Simulation summary

1. nitrogen substituting for oxygen in amorphous indium zinc oxide with In:Zn = 1:2, on a fourfold-coordinated O site with Zn (1.92, 1.99, 2.06 Å) and In (2.28 Å) neighbors in the pristine host: r2SCAN (remark: a learned potential made the glass; not checked against measurements, and a related check on crystals missed; a single hole may be bound too weakly; one site in one model) (0/+) charge transition level below the CBM 0.04 eV, (-/0) charge transition level below the CBM 0.11 eV, (0/+) charge transition level above the VBM 0.93 eV, (-/0) charge transition level above the VBM 0.86 eV
2. InGaZnO4 in the amorphous state, In atom (neighbours O at 2.09, 2.11, 2.11, 2.20 and 2.39 Å; nearest metal Zn at 3.28 Å; 2.47 Å from the defect) at an O vacancy holding one H (charge 0; as H on metal; the missing O was bonded to 3 In and 1 Ga; nearest metals Ga at 1.7 Å, In at 2.0 Å, In at 2.3 Å, In at 2.5 Å and Ga at 3.4 Å): HSE06 on r²SCAN geometries (remark: a learned potential made the glass; this form is never the stable one in HSE06) s contribution to the local spin moment in the PAW sphere 0.006 electrons, l = 1 projected spin population in the atom's PAW augmentation sphere 0.002 electrons, net spin of d character in the atom's projector augmented-wave sphere 0.001 electrons
3. amorphous SiO2 with 4.1 OH per nm², MoCl5 adsorbed on a full inhibitor layer of (tert-butyl)(dimethylamino)dimethylsilane (bound by SiMe2(tBu)(NMe2) + H* → SiC6H15* + C2H7N; 2.1 per nm²), 1.45 nm² cell: r²SCAN+rVV10 (remark: one patch of a glass that a learned potential made; the slab has a lower form) closest approach of the molecule's Cl to any inhibitor H atom 2.81 Å, height of the precursor Mo atom above the topmost heavy atom of the undisturbed layer 0.0 Å, q_Bader of the adsorbed molecule -0.04 e
4. reaction Ir(Cp)* + H* → Ir* + CpH* on Si-terminated IrSi(011) (axes b < a < c): rev-vdW-DF2 (remark: this method missed its lab check; only an estimate, as no saddle converged) activation barrier from reactants adsorbed at infinite separation 2.31 eV
5. surface reaction WOF4(ads) + SiH3(ads) → WOF3(ads) + SiH3F(ads) on W(110): rev-vdW-DF2 (remark: this method missed its lab check) activation barrier from reactants adsorbed at infinite separation 0.55 eV
6. CH3CH2CH3 adsorbate on Ru(0001): detailed balance with unit sticking on optB88-vdW//rev-vdW-DF2 (remark: the same calculation in rev-vdW-DF2 missed its lab check on binding energies) log10 k_des(200 °C) in s⁻¹ 10.3, log10 k_des(300 °C) in s⁻¹ 11.1, log10 k_des(400 °C) in s⁻¹ 11.6
7. TiSi (space group Pnma), (2 0 1) surface, outer planes as cut: Si/Si/TiSi/Ti at depths of 0.0/0.3/0.9/1.5 Å, axes: 6.5 × 3.6 × 5.0 Å: RPBE//rev-vdW-DF2 (remark: not checked against measurements) electron work function 4.40 eV
8. HfO2:(Si,Ti) in the polar Pca2₁ phase, on 3.12% and 3.12% of cation sites respectively, stress-free, Hf30SiTiO64 SQS supercell, one configuration: HSE06 (remark: not checked against measurements) polycrystalline bulk modulus in the Hill approximation 178 GPa, Hill average of the shear modulus, μH 97 GPa
9. organosilicate glass (SiCOH) with one methyl group to three Si (modelled as Si30C10O55H30), reaction Si-O + HF → Si-F + H-O of one molecule with one Si-O bond, lowest found in a search over such bonds: r²SCAN+rVV10 (remark: barely checked against measurements; the glass is a bond-switching model; probably about 0.2 eV too low, to judge by coupled cluster on molecules) ΔE‡ (relative to the separated gas molecule and glass) 0.51 eV
10. substitutional Sr_Hf defect at the (010) 180° domain wall of Pca2_1 HfO2, DW type: locally Pbca with tetragonal pattern inverted and no polar-layer offset, charge: -2, defect position in nonpolar parent cell: (0, 0, 0), DW area per defect: 53 Å², DW motion: O through the cation plane: PBEsol on r²SCAN+rVV10 geometries (remark: not checked against measurements) ΔE‡ for motion of the undefected domain wall, same area of wall 0.806 eV
11. gas-phase reaction Ag(hfac)(PMe3) → Ag(hfac) + PMe3, hfac: hexafluoroacetylacetonato: a collision-limit estimate on PBE0-D3(BJ) (remark: not checked against measurements) log10 of the upper-bound first-order rate constant (s⁻¹) in the high-pressure limit at 200 °C -1.7, log10 of the upper-bound first-order rate constant (s⁻¹) in the high-pressure limit at 300 °C 1.8, log10 of the upper-bound first-order rate constant (s⁻¹) in the high-pressure limit at 400 °C 4.2
12. GaN (space group P63mc), Fe on Ga's site at the threading screw (c-type) dislocation, Burgers vector [0001], line along [0001], lowest core structure found, one defect per 10.4 Å of line: HSE06 on r²SCAN geometries (remark: the same calculation in r2SCAN missed its lab check in Si) segregation energy from the bulk (charge state 0) to the dislocation core (charge state +1), Fermi level at mid-gap, sign chosen so that positive means attraction 1.06 eV, binding energy to the dislocation in charge state +1 (positive = attractive) 2.72 eV, binding energy to the dislocation in charge state 0 (positive = attractive) 0.73 eV
13. Ca-Ti co-doped wurtzite AlN with 16.7% Ca and 16.7% Ti on the cation sites, (0001) film, 0% biaxial strain, one Al32Ca8Ti8N48 SQS: r2SCAN (remark: not checked against measurements) √(C33^D/ρ) 8.85 km s⁻¹
14. Co4 cluster on Mo(110), lowest-energy geometry found, no chemical reaction with the support: RPBE (remark: the same calculation in r2SCAN+rVV10 missed its lab check) Eb/n relative to isolated adatoms (positive = attractive) 0.13 eV, binding energy of one atom to the rest of the adsorbed cluster, relative to an isolated adatom (positive if bound) 0.30 eV, energy per atom relative to the bulk metal 0.27 eV, per-atom atomization energy of the supported cluster, to free atoms and the bare surface 4.08 eV, binding energy relative to separate adsorbed clusters of 2 and 2 atoms (positive if bound) 0.20 eV
15. Al(hfac) adsorbed on Ir(111), hfac: hexafluoroacetylacetonate: rev-vdW-DF2 largest C-F bond length inside the adsorbate 1.37 Å
16. one Al interstitial in carbon-doped oxide (SiCOH) with one in four bridges being CH2, charge: 0, configurational average over supercells: PBEsol on r²SCAN geometries (remark: not checked against measurements; the glass is a bond-switching model) migration barrier over 10 Å from the lowest-energy site 2.09 eV